r2SCAN+rVV10 gives the reaction AlMe2(OiPr) → AlMe(OiPr)* + Me* (dissociative adsorption) on clean anatase (101) face of TiO2 (1.16 nm² cell) (remark: charges from the smooth valence density) a Bader atomic charge on the reacting Ti centre at the saddle point of 2.25 e, a Bader atomic charge on the reacting O centre at the saddle point of -1.42 e, a Bader atomic charge on the reacting Al centre at the saddle point of 2.38 e and a Bader atomic charge on the reacting C centre at the saddle point of -0.37 e.